Simulation summary

[r²SCAN+rVV10] R-3m B6O(10-11) on R-3c Cr2O3(10-11), fit 2: work of separation = 3.49 J/m², shortest distance across = 1.45 Å, interface dipole = 1.55 eV
[r²SCAN+rVV10] monoclinic Al2O3 (100) deposited on Cs2O (10-14): work of separation = 0.797 J/m², shortest distance across = 1.77 Å, interface dipole = 2.35 eV
[r²SCAN+rVV10] F-43m InAs(110) on F-43m ZnS(110): work of separation = 0.384 J/m², shortest distance across = 2.33 Å, interface dipole = -0.214 eV
[r²SCAN+rVV10] Fm-3m HoS(100) on P21/c Co2Al9(001): work of separation = 1.78 J/m², shortest distance across = 2.19 Å, contact potential = -2.08 eV
[r²SCAN+rVV10] CuMnAs (100) deposited on Bi2O2Se (101) (remark: this method failed a lab check: work of separation): work of separation = 0.788 J/m²
[r²SCAN+rVV10] Nb2Se (001) deposited on PdTe (10-10): work of separation = 0.902 J/m², shortest distance across = 2.82 Å, contact potential = -1.32 eV
[r²SCAN+rVV10] Pm-3m Rb3AuO(110) on Pm-3m SrTiO3(110): work of separation = 0.389 J/m², shortest distance across = 2.96 Å, interface dipole = -2.55 eV
[r²SCAN+rVV10] Ag (001)/Ta2C (01−11) interface: work of separation = 2.56 J/m², work of adhesion (at most twice the metal's surface energy) = 2.56 J/m², contact angle = 12.1 degrees, spacing = 2.16 Å
[r²SCAN+rVV10] cubic TaN (100) deposited on YAg (100): work of separation = 3.01 J/m², shortest distance across = 2.33 Å, contact potential = -0.554 eV
[r²SCAN+rVV10] GdTaO4 (010) deposited on LuTaO4 (010): work of separation = 2.11 J/m², shortest distance across = 2.29 Å, interface dipole = -0.376 eV
[r²SCAN+rVV10] Li3PO4 (100) deposited on CaMg2Bi2 (10-11): work of separation = 0.585 J/m², shortest distance across = 2.03 Å, interface dipole = -1.22 eV
[r²SCAN+rVV10] K2PaF7 (20-1) deposited on SnO2 (110), fit 2: work of separation = 0.823 J/m², shortest distance across = 2.15 Å, interface dipole = -3.40 eV
[r²SCAN+rVV10] Cmcm VB(010) on Pa-3 SrN2O6(100) (remark: this method failed a lab check: work of separation): work of separation = 3.93 J/m²
[r²SCAN+rVV10] I4/mcm Zr2Ni(211) on Fm-3m KBr(100) (remark: this method failed a lab check: work of separation): work of separation = 0.572 J/m²
[r²SCAN+rVV10] P42/mnm NiF2(101) on P-31m PbSb2O6(11-20): work of separation = 1.01 J/m², shortest distance across = 2.00 Å, interface dipole = 0.497 eV
[r²SCAN+rVV10] Ag (111) deposited on Cu (111), fit 2: work of separation = 2.62 J/m², shortest distance across = 2.50 Å, contact potential = -0.358 eV
[r²SCAN+rVV10] Te (10-10) deposited on BaMg2P2 (0001): work of separation = 0.544 J/m², shortest distance across = 2.60 Å, interface dipole = 0.892 eV
[r²SCAN+rVV10] P213 ZrOS(100) on I4/mmm Sr3Ti2O7(001): work of separation = 2.08 J/m², shortest distance across = 2.02 Å, interface dipole = 1.46 eV
[r²SCAN+rVV10] TaB2 (10-12) deposited on Cu2ZnSiS4 (110) (remark: this method failed a lab check: work of separation): work of separation = 1.90 J/m²
[r²SCAN+rVV10] Cu(111) on Mo2N(100) (anti-anatase structure): work of separation = 3.07 J/m², work of adhesion (at most twice the metal's surface energy) = 3.07 J/m², contact angle = 48.8 degrees, spacing = 2.31 Å
[r²SCAN+rVV10] Ba2SnO4 (001) deposited on GaP (110): work of separation = 0.511 J/m², shortest distance across = 1.80 Å, interface dipole = -2.22 eV
[r²SCAN+rVV10] MgH2 (110) deposited on Te2O5 (001): work of separation = 0.794 J/m², shortest distance across = 1.94 Å, interface dipole = -0.287 eV
[r²SCAN+rVV10] WSi2 (001) deposited on Nb (100): work of separation = 5.19 J/m², shortest distance across = 2.71 Å, contact potential = 0.975 eV
[r²SCAN+rVV10] YZn (100) deposited on ZrN (100): work of separation = 2.04 J/m², shortest distance across = 2.08 Å, contact potential = 2.05 eV